DFT results

We ran MS1 on V₆CrGe (Pm3̄) (remark: doubtful: it includes the strain energy of another functional's geometry) and found that its E_form is -0.2 eV/atom. When rock-salt scandium nitride (Fm3̄m) is calculated with vdW-DF, the E_form is -2.2 eV/atom. As measured, it has a formation enthalpy of -285 kJ/mol, or -1.48 eV/atom (298 K). When VTiTaGe₃ (Imm2) is calculated with PBEsol, the E_form is -0.1 eV/atom. When Ca₂CoPtN (P4/mmm) is calculated with TM, the E_form is -0.6 eV/atom. We ran PET-OMat-S (machine-learned potential) on Hf3Zr3CoSb2 (P-62m) and found that its E_form is -0.6 eV/atom. We ran HSE06 on CsAgCdS₂ (I4̄m2) and found that its E_form is -0.8 eV/atom. When Al₅B₂P₂As₅ (R3m) is calculated with vdW-DF-C09 (remark: doubtful: it includes the strain energy of another functional's geometry), the E_form is -0.2 eV/atom. We ran MACE-MPA-0 (machine-learned potential) on TmCsTe₂ (R3̄m) and found that its E_form is -1.4 eV/atom. We ran HSE06 on HfCo2NiSi5 (P3m1) (remark: doubtful: it includes the strain energy of another functional's geometry) and found that its E_form is -0.4 eV/atom. We ran r²SCAN+D3(BJ) on Zr2WMoS8 (Pmm2) and found that its E_form is -1.2 eV/atom. When CdGa₂PbAs₄ (I4̄2m) is calculated with PET-OMat-S+D3(BJ) (machine-learned potential), the E_form is -0.1 eV/atom. When Cd6S3Se2Te (R3m) is calculated with MACE-MPA-0 (machine-learned potential), the E_form is -0.6 eV/atom. When TaAu3 (Pmmn) is calculated with AM05 (remark: doubtful: it includes the strain energy of another functional's geometry), the E_form is -0.1 eV/atom. We ran PET-MAD-S 1.6 (machine-learned potential) on ordered Hf₀.₂₅Ti₀.₇₅Si (Pmmm) and found that its E_form is -0.5 eV/atom. We ran PBEsol on CaPt₂ZnSn (P4/nmm) and found that its E_form is -0.7 eV/atom. We ran PBEsol on ordered Mg₀.₅Hg₀.₂₅Zn₀.₂₅S (I4̄2m) and found that its E_form is -0.9 eV/atom. We ran optPBE-vdW on SnY₄S₇ (P3̄m1) and found that its E_form is -1.9 eV/atom. We ran HSE06 on BaRhPb3 (I4mm) and found that its E_form is -0.5 eV/atom. We ran PBEsol on RhCo₆Pt (P6̄m2) and found that its E_form is 0.0 eV/atom. We ran LDA on NaAlSi (P4/nmm) and found that its E_form is -0.1 eV/atom. We ran r²SCAN on LiNbRhIn (F4̄3m) and found that its E_form is -0.5 eV/atom. We ran PBEsol+D3(BJ) on CaAu₄Bi₄ (I4/m) (remark: doubtful: it includes the strain energy of another functional's geometry) and found that its E_form is -0.2 eV/atom. We ran SOGGA11 on TaNi₄ (I4/m) and found that its E_form is -0.2 eV/atom. When Cr₂Fe (Fmmm) is calculated with PBEsol, the E_form is 0.1 eV/atom.